## amorphous InGaZnO_x (In/Ga/Zn molar ratio 1/3/6), O atom (bonded to 1 Ga and 3 Zn at 1.83 to 2.06 Å), defect-free, quenched sample 7
LAK on r2SCAN geometries results
remark: such values missed their lab check; a learned potential made the glass
electric quadrupole coupling constant C_Q of the O-17 nucleus: 2.70 MHz

## wurtzite gallium mononitride, nearest-neighbor V_N–Zn_Ga pair, charge +1, spin 1/2, about Cs symmetry, nucleus: Ga with 3 N at 1.90 Å, with the most spin, mean of 2 alike
r2SCAN on HSE06 geometries results
remark: this charge is never the stable one
⁶⁹Ga quadrupole coupling constant: 73.9 MHz
spin density integrated over the atom's Voronoi cell: 0.180 electrons

## nickel disilicide [Fm-3m, #225], Li diffusion by exchange with a vacancy, on Si's site, paired with a vacancy of Si
PBEsol on r2SCAN geometries results
remark: not checked against measurements; may not be converged with the cell's size
solute–vacancy binding enthalpy at 0 K (positive when the pair is bound): -0.25 eV

## clean a-HfO2, etch step COF2(g) → COF (on 1 Hf and 1 O) + F (on 2 Hf), with the surface's O-Hf formed, and Hf-O and O-Hf parted (COF2 breaking its C-F bond), 1.19 nm² cell
r2SCAN+rVV10 results
remark: one patch of a glass that a learned potential made
ZPE correction to E_ads before reaction: 0.05 eV
zero-point correction to ΔEr, infinitely separated reactants to product: 0.05 eV

## gallium monoarsenide [F-43m, #216], cleavage along the (111) plane, cut between atomic planes 2.46 Å apart, with Ga outermost on one side and As on the other
r2SCAN+rVV10 on r2SCAN geometries results
remark: not checked against measurements
critical stress σc for rigid cleavage, estimated at the r²SCAN peak-stress opening: 17.7 GPa

## ZnO (P63mc) with Bi on 6.25% of the Zn sites (2.6×10²¹ cm⁻³), periodic array of neutral dopants, at the undoped r2SCAN lattice, no spin-orbit coupling
TASK on r2SCAN geometries results
remark: the same calculation in HSE06 missed its lab check
absorption-edge blueshift of the pristine host in the rigid-band approximation (RBA) at equivalent electron doping: 1.948 eV
electron optical mass (pristine host, rigid-band model, same carrier concentration): 0.559 m₀
unscreened plasma energy Ep for an equal density of conduction electrons in the frozen band structure of the undoped crystal: 2.55 eV

## amorphous InGaZnO4 of low density (5.53 g/cm³), In atom (neighbours O at 2.08, 2.11, 2.12, 2.12 and 2.15 Å; nearest metal Zn at 3.05 Å; 4.89 Å from the defect) at an O vacancy holding one H (charge 0; as H on metal; the missing O was bonded to 1 In, 1 Ga and 1 Zn; nearest metals Ga at 1.7 Å, Zn at 2.2 Å, In at 2.6 Å, Zn at 3.1 Å and Zn at 3.5 Å)
LAK on r2SCAN geometries results
remark: a learned potential made the glass; this form is never the stable one in HSE06
s-orbital spin population in the atom's PAW sphere: 0.001 electrons
np↑ − np↓ within the atomic PAW sphere: -0.002 electrons
l = 2 spin population in the atom's PAW augmentation sphere: 0.001 electrons

## niobium(III) nitride [P-6m2, #187], diffusion of interstitial Fe
optB86b-vdW on r2SCAN geometries results
remark: not checked against measurements
activation energy for migration in three dimensions: 3.00 eV
formation energy of the highest transition state for Fe migration, referenced to bulk Fe: 9.23 eV

## zinc-blende-type ZnO alloyed with Ce, with cation-site fractions of 4.17% Ce and 4.17% compensating vacancies, stress-free, one quasi-random Zn44Ce2O48 cell
HSE06 on r2SCAN+rVV10 geometries results
remark: not checked against measurements
energy relative to the wurtzite-type (B4) structure: 22.7 meV per formula unit

## CH3CH(CH3)OH* on dmpd-precovered Ru(0001) (1.3 dmpd/nm²), 1.59 nm² cell, dmpd: 2,4-dimethylpentadienyl
optB88-vdW//rev-vdW-DF2 results
remark: the same calculation in rev-vdW-DF2 missed its lab check on clean surfaces; the clean surface's cell may differ in width
adsorption energy relative to that on the clean surface (positive = destabilized): 0.10 eV

## the aqueous equilibrium [Mg(C5H7O2)(H2O)4]⁺ ⇌ [Mg(C5H7O2)(OH)(H2O)3] + H⁺, ligand, in any protonation state: acetylacetonate
r2SCAN-D4/SMD//B3LYP-D4 with no outer waters and a literature proton hydration energy results
remark: the same calculation in ωB97M-V/SMD missed its lab check; the method's mean absolute error on like measurements is 4.0 log units
acid dissociation exponent at 25 °C: 14.1

## hafnium zirconate [Pc, #7], nearest-neighbor Mg_Hf–La_Hf pair, polar orthorhombic phase, Hf and Zr in alternate (001) planes, charge -1, atom: Mg with 7 O at 1.99 to 2.40 Å, part of the defect
HSE06 ΔSCF on r2SCAN geometries results
remark: such values missed their lab check, which had only other elements; the frozen core may make Mg's shifts 10 to 20% too large
Mg 2p core-level binding energy shift relative to substitutional Mg on the Hf site in charge state -2: 0.15 eV

## the product complex of the gas-phase ligand exchange SiH2I2 + Al(N(CH3)2)3 → SiHI2N(CH3)2 + AlH(N(CH3)2)2, singlet
ωB97X-D3(BJ) results
scissile Si–H bond distance: 3.63 angstrom
Mayer bond order (MBO) of the Si–H bond cleaved during the reaction: 0.00
scissile Al–N bond distance: 1.98 angstrom
Mayer bond order (MBO) of the Al–N bond cleaved during the reaction: 0.59
separation of the silicon and nitrogen atoms between which the reaction forms a bond: 1.84 angstrom
Si-N Mayer bond order (bond formed by the reaction): 0.86

## a bilayer of GaSe-type Ga2SSe (S-Ga-Ga-Se from the bottom) on H-MoTe2 in AbA AccA stacking, sites lettered from the bottom, anions in capitals, strained to a common lattice
HSE06-D3(BJ) on r2SCAN+rVV10 geometries results
remark: not checked against measurements
ΔV (top vacuum − bottom vacuum): 243.5 mV

## hydroxylated α-cristobalite SiO2(101) (single silanols, 4.9 OH/nm²), band of the symmetric C-H stretch of CH3 bonded to C (4 modes per cell) at the reacting site after the step O-SiMe3* + [AlMe2(OiPr)]2 → O-Al2Me3(OiPr)2* + SiMe4 (earlier: SiMe3(NMe2) binds at O-H and loses NMe2 as HNMe2), 1.6 nm² cell
r2SCAN+rVV10 results
remark: such values missed their lab check in r2SCAN+rVV10; the product may have lower forms
intensity-weighted average harmonic wavenumber: 3016 cm⁻¹
anharmonic wavenumber ν̃_anh (Morse approximation): 2888 cm⁻¹
harmonic band position after H → D exchange: 2168 cm⁻¹

## HF(aq) + Ga(OH)2(OGaCl2(H2O))(H2O)(aq) → GaFCl2(H2O)(aq) + Ga(OH)3(H2O)(aq), undissociated molecules at 1 mol/L in pure water, no explicit solvent
PBE0-D3(BJ)/SMD//B3LYP-D4 results
remark: checked against only a few measurements; the continuum hydrates HF too weakly
free energy of reaction ΔGr (T = 25 °C): 11.5 kJ mol⁻¹

## amorphous In-Ga oxide (In:Ga = 1:2), O atom (neighbours Ga at 1.90 Å (which has 5 O), In at 2.12 Å (5 O), In at 2.14 Å (5 O); 2.47 Å from the defect) at interstitial H (charge -1; as H on metal; nearest metals Ga at 1.6 Å, In at 2.1 Å, Ga at 2.8 Å, Ga at 2.8 Å and Ga at 2.8 Å)
HSE06 ΔSCF on r2SCAN geometries results
remark: not checked against measurements; a learned potential made the glass; usually not the lowest form at this charge; without the cell's charged background, about 0.2 eV higher per unit of positive charge
O 1s core-level binding energy shift relative to the O average in the defect-free film: -0.78 eV

## Mg/Zr co-substituted wurtzite AlN with cation-site fractions of 8.33% Mg and 8.33% Zr, (0001) film at 0% biaxial strain, one quasi-random Al40Mg4Zr4N48 cell
r2SCAN+rVV10 results
mean in-plane stress (tensile positive): -0.1 GPa

## titanium-doped GaAs (F-43m) with a dopant concentration of 6.9×10²⁰ atoms/cm³ (3.12% of the gallium replaced), periodic array of neutral dopants, at the undoped r2SCAN lattice, site symmetry -42m, no spin-orbit coupling
LAK on r2SCAN geometries results
remark: not checked against measurements; another form is close in energy, and other methods may prefer it
theoretical ε̄_d(maj) − EV of the in-gap Ti d level, majority spin: 0.48 eV
theoretical lower edge of the majority-spin in-gap Ti d band relative to the VBM: 0.43 eV
theoretical upper edge of the majority-spin Ti d in-gap level relative to the VBM: 0.51 eV
occupancy of the majority-spin Ti d-like gap state: 100 %
titanium share of the majority-spin Ti d band in the band gap: 80 %

## HF-induced Si–C bond scission in Si(OH)3–CH3 (low-k OSG cluster model) in water, 1 further explicit water, etchant at 1 mol/L, associative path
r2SCAN-D4/SMD//B3LYP-D4 results
remark: this method missed its lab check; the change with temperature is unreliable
common logarithm of the transition-state theory (TST) rate per bond per second in 1 molar etchant at 80 °C: -12.4

## amorphous InGaZnO_x (In/Ga/Zn molar ratio 1/4/1), O atom (bonded to 1 In and 2 Ga at 1.83 to 2.21 Å), defect-free, quenched sample 4
LAK on r2SCAN geometries results
remark: such values missed their lab check; a learned potential made the glass
electric quadrupole coupling constant C_Q of the O-17 nucleus: 5.11 MHz

## Ti2AlC [P63/mmc, #194], diffusion of interstitial Ar, on the way Ar takes a site of Al and pushes that atom out
r²SCAN results
remark: not checked against measurements; one hop wasn't confirmed by a DFT saddle, so a barrier may be higher; a lower path may have been missed
Em in the (001) plane (w/o ZPE): 0.61 eV
energy barrier to diffusion parallel to the (001) plane including zero-point vibrational energy: 0.59 eV

## amorphous ZrSiO4, one Kr atom
r2SCAN+rVV10 results
remark: not checked against measurements; a learned potential made the glass
solution energy E_sol at the lowest-energy site (gas-phase reference, negative = bound, median over 5 simulation cells): 0.51 eV
dissolution energy at the most favorable site including zero-point energy (referenced to the free gas, negative for binding, median across 5 cells): 0.52 eV

## vacancy on the Ga site near the interface of Si3N4 on both polar surfaces of Al0.25Ga0.75N, 5.8 Å into the Al0.25Ga0.75N from interface 1, the metal face, (0001), of Al0.25Ga0.75N against Si3N4, at a site bonded to 4 N
HSE results
remark: one site in one model; this method missed its lab check
isotropic HFCC (14N) of the atom with the largest spin population, charge state -2: 38.8 MHz